Calculations on the reaction Ir(C2H4)2Cp(g) + 18 HCOOH(g) → Ir(s) + 27 CO(g) + 31/2 H2(g) + 9 H2O(g) with CCSD(T) with measured sublimation enthalpies yield a ΔH_298K for the reaction of 14.09 eV. With ωB97M-V with measured sublimation enthalpies, we obtain for the reaction Rh(EtCp)(chd)(g) + 39/2 O3(g) → Rh(s) + C6H6(g) + 7 CO2(g) + 39/2 O2(g) + 11/2 H2O(g) (chd: 1,3-cyclohexadiene) (remark: this method missed its lab check) a ΔH_298K for the reaction of -79.78 eV. With ωB97M-V with measured sublimation enthalpies and rev-vdW-DF2's formation energy of the solid, we obtain for the reaction Cu(dmap)2(g) + 4 [AlH(CH3)2]2(g) → CuAl2(s) + 2 Al(dmap)(CH3)2(g) + 4 Al(CH3)3(g) + 4 H2(g) (dmap: 1-dimethylamino-2-propoxide) (remark: this method missed its lab check) a ΔH_298K for the reaction of -2.84 eV. Calculations on the reaction ScCp2Cl(g) + 11/2 [AlH(CH3)2]2(g) → Al3Sc(s) + 2 AlCp(g) + 5 Al(CH3)3(g) + AlCl(g) + 2 H2(g) + 7 CH4(g) with ωB97M-V with measured sublimation enthalpies and rev-vdW-DF2's formation energy of the solid (remark: this method missed its lab check) yield a ΔH_298K for the reaction of 3.51 eV. With ωB97M-V with measured sublimation enthalpies and rev-vdW-DF2's formation energy of the solid, we obtain for the reaction 2 Ni(EtCp)2(g) + 4 SiHCl3(g) → Ni2Si(s) + 4 EtCpH(g) + 3 SiCl4(g) (EtCpH: 1-ethylcyclopentadiene) (remark: this method missed its lab check) a ΔH_298K for the reaction of -3.21 eV. Calculations on the reaction 2 Al(CH3)3(g) + 5 MoO2Cl2(g) → Mo(s) + 4 MoOCl2(g) + 2 AlCl(g) + 6 CO(g) + 9 H2(g) with CCSD(T) with measured sublimation enthalpies yield a ΔH_298K for the reaction of 13.89 eV. With ωB97M-V with measured sublimation enthalpies and rev-vdW-DF2's formation energy of the solid, we obtain for the reaction MoCl4(g) + 3 SiH4(g) → MoSi2(s) + SiCl4(g) + 6 H2(g) (remark: this method missed its lab check) a ΔH_298K for the reaction of -5.51 eV. Calculations on the reaction RhH(PF3)4(g) + SiH3N(CH3)2(g) → RhSi(s) + 4 PF3(g) + CH3NCH2(g) + 5/2 H2(g) with ωB97M(2) with measured sublimation enthalpies and rev-vdW-DF2's formation energy of the solid (remark: the same calculation in ωB97M-V missed its lab check) yield a ΔH_298K for the reaction of 1.75 eV. With ωB97M(2) with measured sublimation enthalpies and rev-vdW-DF2's formation energy of the solid, we obtain for the reaction 31/2 [NiCl2]2(g) + 55/4 SiH4(g) → Ni31Si12(s) + 7/4 SiCl4(g) + 55 HCl(g) (remark: the same calculation in ωB97M-V missed its lab check) a ΔH_298K for the reaction of -39.98 eV. With ωB97M(2) with measured sublimation enthalpies and rev-vdW-DF2's formation energy of the solid, we obtain for the reaction Ir(CH2CHCH2)3(g) + Al(C2H5)3(g) → IrAl(s) + 15/2 C2H4(g) (remark: the same calculation in ωB97M-V missed its lab check) a ΔH_298K for the reaction of 1.37 eV. Calculations on the reaction Ru(CH2CHCHCH2)(PhEt)(g) + 5 H2(g) → Ru(s) + PhEt(g) + 4 CH4(g) (PhEt: ethylbenzene) with ωB97M(2) with measured sublimation enthalpies (remark: the same calculation in ωB97M-V missed its lab check) yield a ΔH_298K for the reaction of -4.64 eV. With ωB97M(2) with measured sublimation enthalpies and rev-vdW-DF2's formation energy of the solid, we obtain for the reaction Ru(Me-amd)2(CO)2(g) + SiCl4(g) → RuSi(s) + 2 CH3NCCH2(g) + 1/4 C2H4(g) + 3/2 HCN(g) + 2 CO(g) + 4 HCl(g) + 1/2 NH3(g) (Me-amd: N,N'-dimethylacetamidinate) (remark: the same calculation in ωB97M-V missed its lab check) a ΔH_298K for the reaction of 8.48 eV. Calculations on the reaction Co(tmeda)Cl2(g) + 3 SiH2Cl2(g) → CoSi2(s) + tmeda(g) + SiCl2(g) + 6 HCl(g) (tmeda: tetramethylethylenediamine) with ωB97M-V with measured sublimation enthalpies and rev-vdW-DF2's formation energy of the solid (remark: this method missed its lab check) yield a ΔH_298K for the reaction of 4.27 eV. With ωB97M-V with measured sublimation enthalpies and rev-vdW-DF2's formation energy of the solid, we obtain for the reaction Ta(CH3O)5(g) + 4 SiH3Cl(g) → TaSi2(s) + 2 SiCl2(g) + 5 CO(g) + 27/2 H2(g) (remark: this method missed its lab check) a ΔH_298K for the reaction of 9.79 eV. Calculations on the reaction Ti(N(CH3)2)4(g) + 2/3 Si3H8(g) → TiSi2(s) + 4 CH3NCH2(g) + 14/3 H2(g) with ωB97M-V with measured sublimation enthalpies and rev-vdW-DF2's formation energy of the solid (remark: this method missed its lab check) yield a ΔH_298K for the reaction of 3.14 eV. Calculations on the reaction of gaseous NbI5 with 13/4 SiH2Cl2(g) to give solid NbSi2, 5/4 SiI4(g) and 13/2 HCl(g) with ωB97M-V with measured sublimation enthalpies and rev-vdW-DF2's formation energy of the solid (remark: this method missed its lab check) yield a ΔH_298K for the reaction of 1.73 eV. Calculations on the reaction 3 Mo(CO)6(g) + 2 Si2Cl6(g) → Mo3Si(s) + 3 SiCl4(g) + 18 CO(g) with CCSD(T) with measured sublimation enthalpies and rev-vdW-DF2's formation energy of the solid yield a ΔH_298K for the reaction of 5.99 eV. Calculations on the reaction Ni(tmeda)Cl2(g) + 2 SiH3N(CH3)2(g) → NiSi(s) + tmeda(g) + 2 CH3NCH2(g) + SiCl2(g) + 4 H2(g) (tmeda: tetramethylethylenediamine) with ωB97M-V with measured sublimation enthalpies and rev-vdW-DF2's formation energy of the solid (remark: this method missed its lab check) yield a ΔH_298K for the reaction of 2.69 eV. With ωB97M(2) with measured sublimation enthalpies and rev-vdW-DF2's formation energy of the solid, we obtain for the reaction Co(acac)3(g) + Al(CH3)3(g) → CoAl(s) + 4 CH3CCH(g) + 6 CO(g) + 7 H2(g) (acac: acetylacetonate) (remark: the same calculation in ωB97M-V missed its lab check) a ΔH_298K for the reaction of 13.24 eV. Calculations on the reaction 3 Ir(C2H4)2Cp(g) + 5 SiH3N(CH3)2(g) → Ir3Si5(s) + 3 CpH(g) + 17/2 C2H4(g) + 5 HCN(g) + 27/2 H2(g) with CCSD(T) with measured sublimation enthalpies and rev-vdW-DF2's formation energy of the solid yield a ΔH_298K for the reaction of 5.42 eV. With ωB97M-V with measured sublimation enthalpies and rev-vdW-DF2's formation energy of the solid, we obtain for the reaction 7 Al(CH3CH(CH2)CH3)3(g) + TiBr4(g) → Al3Ti(s) + 4 Al(CH3CH(CH2)CH3)2Br(g) + 13 CH3C(CH2)CH3(g) + 13/2 H2(g) (remark: this method missed its lab check) a ΔH_298K for the reaction of 6.17 eV. Calculations on the reaction Ni(CH2CHCH2)Cp(g) + 2 SiH4(g) → NiSi2(s) + 8/5 CpH(g) + 21/5 H2(g) with ωB97M-V with measured sublimation enthalpies and rev-vdW-DF2's formation energy of the solid (remark: this method missed its lab check) yield a ΔH_298K for the reaction of -2.25 eV. Calculations on the reaction 3 Ir(CH2CHCH2)(CO)3(g) + SiH2Cl2(g) → Ir3Si(s) + 3/2 CH3CHCH2(g) + 3/2 CH2CCH2(g) + 9 CO(g) + 2 HCl(g) with CCSD(T) with measured sublimation enthalpies and rev-vdW-DF2's formation energy of the solid yield a ΔH_298K for the reaction of 4.79 eV. Calculations on the reaction Pt(CH3)3Cp(g) + 2 H2(g) → Pt(s) + CpH(g) + 3 CH4(g) with ωB97M(2) with measured sublimation enthalpies (remark: the same calculation in ωB97M-V missed its lab check) yield a ΔH_298K for the reaction of -3.21 eV.